Compound, Space group, Method, Result
In3AlSbP3, Pmm2, PBE, average distance from Sb to its 4 nearest neighbors 2.730 Å
Ga3In3SbAs5, Cm, PBEsol, average distance from Sb to its 4 nearest neighbors 2.695 Å; average distance from As to its 4 nearest neighbors 2.556 Å
Pt3PdBi3Sb5, P1, PBE, average distance from Sb to its 4 nearest neighbors 2.773 Å